DFT results

Q: What does PBEsol on HSE06 geometries give for the Si-Ti pair (SiHf–TiHf) in hafnon (hafnium silicate) (charge +1, spin 1/2, about C1 symmetry, nucleus: Ti with 7 O at 1.88 to 2.17 Å, part of the defect, 5.41 Å from the atom with the most spin) (remark: not checked against measurements)?
A: The nuclear quadrupole coupling constant CQ of ⁴⁷Ti is 20.9 MHz.

Task: estimate the HSE06 result for a Co-on-Ti substitution (CoTi) in rutile (titanium dioxide) (charge -1, spin 2, about D2h symmetry, nucleus: Ti with 6 O at 1.90 to 1.99 Å, 2.93 Å from the atom with the most spin, mean of 2 alike) (remark: not checked against measurements; the ground state is unsure; the sign means little, as η is near 1).
Answer: nuclear quadrupole coupling constant CQ of ⁴⁷Ti 17.6 MHz and nuclear quadrupole coupling asymmetry η 0.92

Q: What does DD-PBE0 on HSE06 geometries give for the S-Ti pair (SO–TiHf) in monoclinic hafnium oxide (charge +1, spin 1/2, on the O site with 3 Hf at a mean 2.08 Å, about C1 symmetry, nucleus: Ti with 6 O at 1.87 to 2.45 Å and 1 S at 2.32 Å, part of the defect, 2.32 Å from the atom with the most spin) (remark: not checked against measurements; this charge is never the stable one)?
A: The nuclear quadrupole coupling constant CQ of ⁴⁷Ti is -36.9 MHz.

Q: What does DD-PBE0 on HSE06 geometries give for the Ga-Ti pair (GaMg–TiMg) in magnesium oxide (space group Fm-3m) (charge 0, spin 1/2, about C2v symmetry, nucleus: Ti with 6 O at 2.05 to 2.34 Å, part of the defect and with the most spin) (remark: not checked against measurements; this charge is never the stable one)?
A: The nuclear quadrupole coupling constant CQ of ⁴⁷Ti is 31.4 MHz.